Relaxed structures from a DFT study of Na on Zn's site at the Zn core of the 30° Shockley partial in ZnSe (F-43m)

They can include metastable forms and reference structures, such as a clean host or a free molecule. Learned potentials proposed many of the starting structures, and made any amorphous part.

The defect in the dipole's cell (NaSe288Zn287, charge -1), relaxed in r2SCAN:
576
Lattice="21.4935 -19.6491 0.9503 20.2659 19.6491 -1.1305 0 0 16.0278" pbc="T T T"
Se 11.006 9.38 -0.545
Zn 27.243 10.252 -0.511
Se 13.343 12.678 -0.453
Se 27.236 12.682 -0.481
Se 15.69 6.118 -0.382
Zn 24.964 6.969 -0.396
Se 17.987 9.387 -0.386
Se 24.939 9.409 -0.423
Zn 13.324 10.202 -0.446
Zn 20.301 10.212 -0.376
Se 20.311 12.664 -0.362
Zn 15.681 13.464 -0.384
Zn 22.628 13.5 -0.388
Zn 22.73 3.683 -0.255
Se 22.667 6.13 -0.341
Zn 18.002 6.93 -0.345
Se 22.664 15.947 -0.325
Zn 18.07 16.763 -0.289
Se 20.441 2.855 -0.241
Se 25.223 -0.434 -0.062
Zn 20.607 0.407 -0.084
Zn 27.478 0.424 -0.098
Zn 13.693 0.393 -0.033
Se 16.158 -3.692 0.146
Zn 18.443 -2.865 0.083
Zn 25.412 -2.892 0.115
Se 32.162 -0.455 0.094
Se 30.11 -3.707 0.216
Se 13.914 -6.969 0.331
Zn 30.153 -6.184 0.314
Zn 11.543 -2.865 0.287
Zn 32.437 -2.941 0.425
Zn 9.288 -6.149 0.543
Se 9.271 -3.733 0.612
Se 37.232 -3.73 0.627
Zn 4.722 -2.853 0.746
Se 39.736 -0.429 0.772
Se 4.812 -0.404 0.851
Zn 2.546 0.427 0.944
Zn 37.462 0.407 0.893
Zn 9.393 0.279 1.047
Se 37.597 2.871 1.081
Zn 5.127 3.674 1.189
Zn 33.154 3.814 1.311
Se 33.067 6.232 1.281
Zn 30.597 0.727 1.417
Se 9.821 2.762 1.364
Zn 7.523 6.898 1.395
Se 30.785 3.064 1.544
Se 12.167 6.049 1.531
Zn 28.421 7.019 1.485
Se 28.409 9.445 1.481
Zn 26.086 13.507 1.536
Zn 12.174 3.54 1.588
Se 26.136 6.15 1.605
Zn 14.479 6.894 1.607
Se 14.49 9.372 1.56
Se 21.467 9.395 1.625
Zn 16.812 10.189 1.614
Zn 23.776 10.227 1.587
Se 16.835 12.65 1.622
Se 23.773 12.668 1.606
Zn 19.156 13.481 1.645
Se 16.957 2.854 1.725
Zn 26.178 3.712 1.683
Se 19.189 6.124 1.665
Zn 21.493 6.946 1.66
Se 19.206 15.936 1.71
Zn 21.534 16.777 1.693
Se 23.906 2.856 1.759
Zn 19.254 3.67 1.75
Se 21.776 -0.421 1.938
Zn 17.145 0.403 1.916
Zn 24.055 0.412 1.925
Se 14.879 -0.424 1.972
Se 28.634 -0.434 1.977
Se 24.259 -16.767 2.101
Zn 19.641 -15.947 2.135
Se 19.621 -3.682 2.096
Se 26.61 -3.688 2.145
Zn 14.969 -2.868 2.138
Zn 21.919 -2.872 2.083
Se 19.71 -13.491 2.21
Se 26.666 -13.505 2.221
Zn 22.029 -12.676 2.188
Se 22.04 -10.217 2.21
Zn 24.361 -9.415 2.224
Se 24.342 -6.952 2.189
Se 17.379 -6.944 2.229
Zn 26.662 -6.16 2.232
Zn 19.683 -6.131 2.179
Zn 28.939 -2.919 2.199
Zn 15.128 -12.637 2.306
Se 29.023 -10.262 2.312
Se 15.103 -10.202 2.332
Zn 17.413 -9.387 2.251
Se 31.353 -6.944 2.337
Zn 12.746 -6.136 2.336
Se 12.701 -3.716 2.285
Na 33.777 0.411 2.289
Zn 31.343 -9.433 2.394
Zn 10.459 -9.388 2.487
Se 10.443 -6.965 2.53
Zn 33.668 -6.068 2.464
Se 33.688 -3.567 2.477
Zn 8.132 -2.825 2.625
Zn 36.122 -2.835 2.626
Se 5.828 -3.713 2.732
Se 36.299 -0.435 2.814
Zn 40.866 0.413 2.808
Se 1.392 -0.415 2.939
Zn 6.02 0.367 2.862
Se 8.229 -0.466 2.975
Zn 36.469 3.757 3.099
Se 6.269 2.841 3.193
Se 34.202 2.958 3.272
Zn 31.916 7.033 3.311
Zn 8.668 3.506 3.38
Se 8.677 6.035 3.403
Se 29.593 6.239 3.484
Zn 10.991 6.882 3.511
Se 11.005 9.374 3.459
Zn 13.318 10.214 3.54
Zn 27.244 10.256 3.497
Se 13.334 12.696 3.516
Se 27.237 12.684 3.526
Se 13.436 2.803 3.631
Zn 29.568 3.827 3.557
Se 15.689 6.111 3.62
Zn 24.965 6.969 3.612
Se 17.988 9.384 3.621
Se 24.941 9.409 3.585
Zn 20.302 10.21 3.63
Se 20.313 12.662 3.643
Zn 15.674 13.473 3.622
Zn 22.63 13.498 3.619
Se 27.337 2.89 3.705
Zn 15.728 3.645 3.701
Se 22.669 6.131 3.667
Zn 18.001 6.926 3.659
Se 22.666 15.945 3.684
Zn 18.059 16.77 3.718
Se 20.443 2.856 3.769
Zn 22.732 3.685 3.754
Se 11.444 -0.508 3.858
Se 18.321 -0.414 3.939
Zn 20.602 0.408 3.927
Se 25.216 -0.428 3.954
Zn 13.652 0.329 3.979
Zn 27.457 0.464 3.952
Se 20.783 -16.778 4.125
Zn 23.111 -15.952 4.108
Se 23.106 -3.685 4.102
Zn 18.439 -2.862 4.09
Zn 25.414 -2.886 4.131
Se 23.179 -13.49 4.188
Zn 25.51 -12.686 4.218
Zn 18.582 -12.647 4.223
Se 18.575 -10.2 4.249
Se 25.53 -10.218 4.232
Zn 20.888 -9.395 4.215
Se 20.858 -6.942 4.186
Se 27.859 -6.945 4.248
Zn 16.208 -6.123 4.234
Zn 23.169 -6.142 4.186
Se 16.15 -3.683 4.151
Se 30.19 -3.627 4.232
Se 16.272 -13.448 4.295
Zn 13.941 -9.386 4.345
Zn 27.86 -9.424 4.296
Se 13.911 -6.956 4.334
Zn 30.181 -6.121 4.32
Zn 11.56 -2.843 4.326
Se 11.624 -10.19 4.476
Zn 32.532 -2.816 4.546
Zn 9.286 -6.132 4.554
Se 9.27 -3.723 4.61
Se 37.221 -3.723 4.635
Zn 4.724 -2.856 4.756
Se 32.69 -0.371 4.785
Se 39.712 -0.424 4.805
Zn 37.418 0.407 4.799
Se 4.814 -0.407 4.874
Zn 2.549 0.426 4.957
Se 37.608 2.864 5.066
Zn 5.116 3.679 5.182
Zn 33.105 3.847 5.218
Se 33.057 6.26 5.314
Se 9.902 2.77 5.436
Zn 7.516 6.912 5.371
Zn 30.719 0.658 5.474
Se 30.769 3.038 5.531
Se 12.187 6.094 5.536
Zn 28.42 7.03 5.501
Se 28.408 9.453 5.494
Zn 26.094 13.511 5.544
Zn 12.208 3.611 5.585
Se 26.135 6.158 5.617
Zn 14.499 6.918 5.606
Se 14.493 9.391 5.553
Se 21.47 9.397 5.633
Zn 16.816 10.196 5.618
Zn 23.779 10.23 5.595
Se 16.836 12.655 5.624
Se 23.779 12.673 5.614
Zn 19.158 13.482 5.649
Se 16.953 2.856 5.729
Zn 26.169 3.721 5.704
Se 19.188 6.125 5.672
Zn 21.493 6.947 5.668
Se 19.207 15.935 5.711
Zn 21.533 16.777 5.698
Zn 10.275 0.281 5.766
Se 23.901 2.858 5.771
Zn 19.251 3.672 5.757
Se 21.775 -0.419 5.948
Zn 17.146 0.406 5.93
Zn 24.053 0.414 5.943
Se 14.882 -0.426 5.99
Se 28.665 -0.405 5.969
Se 24.255 -16.767 6.11
Zn 19.649 -15.948 6.138
Se 19.621 -3.68 6.102
Zn 21.92 -2.87 6.093
Se 19.714 -13.491 6.217
Se 26.662 -13.5 6.223
Zn 22.033 -12.674 6.197
Se 22.046 -10.214 6.218
Zn 24.367 -9.41 6.233
Se 17.38 -6.941 6.235
Se 24.352 -6.946 6.197
Zn 26.673 -6.151 6.241
Zn 19.685 -6.129 6.186
Se 26.629 -3.678 6.152
Zn 14.979 -2.866 6.157
Zn 28.952 -2.886 6.192
Zn 15.123 -12.63 6.306
Se 29.019 -10.253 6.309
Se 15.103 -10.195 6.341
Zn 17.414 -9.384 6.257
Se 31.352 -6.951 6.34
Se 12.713 -3.728 6.303
Zn 31.341 -9.438 6.397
Zn 12.75 -6.148 6.352
Zn 10.46 -9.388 6.498
Se 10.444 -6.966 6.536
Zn 33.687 -6.158 6.483
Se 33.73 -3.686 6.523
Zn 8.164 -2.858 6.646
Zn 36.081 -2.878 6.634
Se 5.844 -3.703 6.741
Zn 33.961 0.473 6.739
Se 36.223 -0.416 6.805
Zn 40.869 0.421 6.81
Se 1.387 -0.415 6.948
Se 8.218 -0.438 6.903
Zn 5.986 0.442 6.871
Zn 36.478 3.706 7.068
Se 6.281 2.884 7.19
Se 34.155 2.893 7.2
Zn 31.903 7.044 7.332
Zn 8.676 3.623 7.367
Se 8.669 6.104 7.396
Zn 29.572 3.821 7.534
Se 29.59 6.234 7.496
Zn 11.002 6.891 7.525
Se 11.008 9.379 7.467
Zn 27.246 10.251 7.515
Se 13.353 12.661 7.541
Se 27.238 12.681 7.538
Se 13.447 2.833 7.636
Se 15.69 6.12 7.626
Zn 24.965 6.972 7.625
Se 17.987 9.388 7.626
Se 24.941 9.411 7.595
Zn 13.33 10.189 7.556
Zn 20.302 10.212 7.636
Se 20.312 12.664 7.649
Zn 15.682 13.473 7.626
Zn 22.63 13.498 7.625
Se 27.34 2.89 7.715
Zn 15.748 3.657 7.713
Se 22.669 6.133 7.676
Zn 18.002 6.931 7.667
Se 22.665 15.945 7.689
Zn 18.072 16.764 7.722
Se 20.442 2.858 7.777
Zn 22.731 3.686 7.767
Se 11.454 -0.464 7.936
Se 18.327 -0.414 7.947
Zn 20.607 0.41 7.939
Se 25.234 -0.424 7.962
Zn 13.694 0.393 7.981
Zn 27.482 0.462 7.953
Se 20.785 -16.774 8.135
Zn 23.115 -15.949 8.12
Se 23.113 -3.683 8.108
Zn 18.443 -2.862 8.098
Zn 25.423 -2.882 8.136
Se 23.182 -13.488 8.197
Zn 18.563 -12.668 8.224
Zn 25.516 -12.688 8.228
Se 25.533 -10.218 8.241
Zn 20.881 -9.402 8.22
Se 20.857 -6.947 8.192
Zn 16.21 -6.128 8.242
Zn 23.17 -6.141 8.191
Se 16.158 -3.689 8.161
Se 30.202 -3.623 8.231
Se 16.248 -13.492 8.293
Se 18.566 -10.216 8.254
Zn 27.865 -9.431 8.307
Se 13.915 -6.963 8.348
Se 27.865 -6.947 8.256
Zn 30.188 -6.122 8.324
Zn 11.544 -2.864 8.303
Zn 13.941 -9.392 8.357
Se 11.62 -10.183 8.495
Zn 32.564 -2.892 8.526
Zn 9.29 -6.149 8.561
Se 9.271 -3.733 8.628
Se 37.229 -3.713 8.636
Zn 4.724 -2.855 8.759
Se 32.771 -0.403 8.768
Se 39.694 -0.425 8.795
Zn 37.411 0.417 8.82
Se 4.813 -0.405 8.866
Zn 2.548 0.427 8.961
Zn 9.393 0.278 9.061
Se 37.587 2.865 9.069
Zn 5.128 3.674 9.204
Zn 33.093 3.786 9.228
Se 33.065 6.207 9.302
Se 9.821 2.761 9.377
Zn 7.521 6.896 9.409
Zn 30.766 0.65 9.451
Se 30.767 3.018 9.524
Se 12.168 6.046 9.543
Zn 28.427 7.005 9.525
Se 28.41 9.435 9.508
Zn 12.174 3.538 9.601
Se 26.136 6.153 9.629
Zn 14.48 6.888 9.619
Se 14.492 9.364 9.569
Se 21.465 9.395 9.64
Zn 16.811 10.189 9.625
Zn 23.774 10.226 9.603
Se 16.834 12.653 9.632
Se 23.772 12.668 9.621
Zn 26.085 13.507 9.552
Se 16.955 2.855 9.739
Zn 26.178 3.718 9.717
Se 19.187 6.125 9.679
Zn 21.491 6.947 9.675
Zn 19.158 13.479 9.656
Se 19.207 15.935 9.72
Zn 21.536 16.777 9.705
Se 23.907 2.857 9.78
Zn 19.253 3.671 9.767
Zn 17.143 0.404 9.931
Se 14.878 -0.424 9.987
Se 21.783 -0.419 9.956
Se 28.715 -0.415 9.959
Zn 24.065 0.411 9.952
Se 24.26 -16.768 10.118
Zn 19.642 -15.948 10.141
Se 19.621 -3.683 10.11
Zn 21.92 -2.871 10.096
Se 19.704 -13.494 10.221
Se 26.664 -13.505 10.236
Zn 22.026 -12.675 10.201
Se 22.041 -10.216 10.223
Zn 24.363 -9.41 10.238
Se 17.379 -6.949 10.243
Se 24.352 -6.946 10.202
Zn 19.683 -6.133 10.192
Zn 26.674 -6.15 10.244
Se 26.638 -3.677 10.156
Zn 14.968 -2.868 10.154
Zn 28.969 -2.898 10.204
Zn 15.123 -12.651 10.309
Se 29.02 -10.263 10.324
Se 15.101 -10.215 10.347
Zn 17.41 -9.393 10.263
Se 31.35 -6.954 10.348
Se 12.7 -3.718 10.301
Zn 31.338 -9.441 10.405
Zn 12.745 -6.137 10.354
Zn 10.455 -9.388 10.516
Zn 33.688 -6.18 10.491
Se 33.737 -3.707 10.527
Se 10.441 -6.966 10.552
Zn 36.085 -2.895 10.642
Zn 8.132 -2.826 10.64
Se 5.829 -3.713 10.746
Se 36.254 -0.431 10.817
Zn 40.853 0.417 10.813
Zn 34.016 0.485 10.75
Zn 6.022 0.367 10.874
Se 8.23 -0.466 10.989
Se 1.378 -0.414 10.95
Zn 36.479 3.711 11.088
Se 6.269 2.839 11.206
Se 34.16 2.893 11.217
Zn 31.911 7.001 11.331
Zn 8.667 3.503 11.393
Se 8.675 6.031 11.415
Se 29.604 6.173 11.51
Zn 10.989 6.874 11.524
Se 11.004 9.364 11.469
Zn 27.24 10.253 11.516
Se 27.235 12.681 11.542
Se 13.435 2.802 11.646
Zn 29.608 3.743 11.591
Se 15.686 6.111 11.636
Zn 24.961 6.968 11.633
Se 17.985 9.385 11.633
Se 24.937 9.408 11.602
Zn 13.326 10.177 11.564
Zn 20.299 10.21 11.643
Se 13.351 12.649 11.552
Zn 15.679 13.466 11.635
Zn 22.629 13.498 11.632
Se 27.351 2.873 11.723
Zn 15.726 3.645 11.716
Se 22.665 6.131 11.683
Zn 17.998 6.926 11.673
Se 20.311 12.662 11.657
Se 22.666 15.945 11.697
Zn 18.069 16.759 11.732
Se 20.442 2.855 11.784
Zn 22.732 3.684 11.773
Se 11.444 -0.51 11.872
Zn 20.601 0.407 11.94
Se 18.32 -0.416 11.952
Se 25.26 -0.426 11.961
Zn 13.651 0.328 11.994
Zn 27.528 0.448 11.953
Se 20.773 -16.778 12.137
Zn 23.107 -15.952 12.121
Se 23.108 -3.686 12.11
Zn 18.436 -2.865 12.103
Zn 25.416 -2.885 12.134
Se 23.173 -13.491 12.201
Zn 18.564 -12.669 12.234
Zn 25.506 -12.688 12.232
Se 25.527 -10.219 12.246
Zn 20.878 -9.405 12.227
Se 20.854 -6.95 12.198
Zn 16.204 -6.13 12.247
Zn 23.166 -6.145 12.196
Se 16.148 -3.689 12.164
Se 30.207 -3.626 12.247
Se 16.248 -13.494 12.303
Se 18.564 -10.219 12.262
Zn 27.859 -9.426 12.31
Se 13.909 -6.97 12.349
Se 27.862 -6.946 12.261
Zn 30.186 -6.122 12.334
Zn 11.559 -2.844 12.341
Zn 13.937 -9.402 12.36
Se 11.623 -10.219 12.495
Zn 32.581 -2.889 12.523
Zn 9.282 -6.132 12.572
Se 9.268 -3.723 12.626
Se 37.223 -3.719 12.648
Se 32.799 -0.419 12.672
Zn 4.724 -2.855 12.769
Se 39.691 -0.428 12.807
Se 4.813 -0.406 12.885
Zn 37.407 0.407 12.859
Zn 2.549 0.425 12.963
Se 37.586 2.857 13.082
Zn 5.114 3.676 13.194
Zn 33.066 3.749 13.28
Se 33.065 6.176 13.313
Zn 7.514 6.905 13.383
Se 9.901 2.768 13.45
Zn 28.423 7.009 13.505
Se 28.408 9.436 13.503
Se 30.784 2.89 13.577
Zn 12.207 3.609 13.6
Se 12.185 6.091 13.551
Se 26.136 6.145 13.63
Zn 14.499 6.912 13.627
Se 14.494 9.384 13.585
Se 21.466 9.397 13.647
Zn 16.816 10.192 13.633
Zn 23.774 10.231 13.609
Se 16.837 12.653 13.639
Se 23.776 12.674 13.628
Zn 26.09 13.514 13.557
Se 16.951 2.854 13.743
Zn 26.185 3.705 13.724
Se 19.184 6.125 13.686
Zn 21.489 6.948 13.682
Zn 19.159 13.479 13.664
Se 19.209 15.933 13.726
Zn 21.534 16.777 13.711
Zn 10.274 0.28 13.779
Se 23.91 2.853 13.783
Zn 19.248 3.671 13.77
Zn 17.144 0.404 13.943
Zn 24.063 0.407 13.937
Zn 30.919 0.47 13.907
Se 14.88 -0.429 14.004
Se 21.781 -0.422 13.955
Se 28.7 -0.436 13.972
Se 24.251 -16.769 14.121
Se 19.619 -3.686 14.114
Zn 21.918 -2.874 14.101
Zn 19.641 -15.952 14.151
Se 19.7 -13.498 14.231
Se 26.659 -13.505 14.235
Zn 22.024 -12.681 14.21
Se 22.036 -10.222 14.231
Zn 24.358 -9.42 14.245
Se 17.376 -6.954 14.247
Se 24.339 -6.957 14.209
Zn 26.66 -6.168 14.249
Zn 19.679 -6.136 14.198
Se 26.607 -3.698 14.157
Zn 14.977 -2.869 14.17
Zn 28.924 -2.908 14.198
Zn 15.118 -12.662 14.324
Se 29.015 -10.262 14.322
Zn 17.406 -9.399 14.271
Se 12.712 -3.733 14.317
Se 15.097 -10.224 14.353
Zn 31.338 -9.453 14.408
Se 31.345 -6.969 14.354
Zn 12.747 -6.154 14.364
Zn 10.457 -9.398 14.508
Se 10.442 -6.974 14.548
Zn 33.684 -6.191 14.499
Se 33.728 -3.72 14.53
Zn 8.162 -2.857 14.66
Zn 36.08 -2.906 14.662
Zn 34.032 0.457 14.693
Se 5.842 -3.702 14.755
Zn 40.873 0.423 14.812
Se 8.216 -0.438 14.917
Se 36.253 -0.444 14.867
Zn 5.984 0.442 14.883
Se 1.389 -0.415 14.952
Zn 36.489 3.698 15.114
Se 6.279 2.884 15.203
Se 34.174 2.858 15.256
Zn 31.909 7.019 15.322
Zn 8.675 3.622 15.381
Se 8.669 6.103 15.41
Zn 29.607 3.8 15.537
Se 29.594 6.214 15.498
Zn 11.002 6.891 15.54
Se 13.446 2.833 15.651
Se 27.363 2.867 15.727
Zn 15.748 3.655 15.729
Se 11.453 -0.464 15.95
Se 18.328 -0.417 15.958
Se 20.776 -16.774 16.146
Zn 23.109 -15.953 16.131
Se 23.102 -3.69 16.12
Se 23.175 -13.494 16.209
Zn 18.561 -12.672 16.246
Zn 25.51 -12.699 16.242
Zn 20.876 -9.406 16.235
Se 20.851 -6.952 16.205
Zn 23.163 -6.148 16.204
Se 16.246 -13.5 16.316
Se 18.562 -10.221 16.269
Se 25.52 -10.233 16.254
Zn 27.852 -9.457 16.322
Se 27.832 -6.981 16.269
Zn 16.209 -6.132 16.254
Zn 13.939 -9.399 16.366
Se 11.623 -10.204 16.495
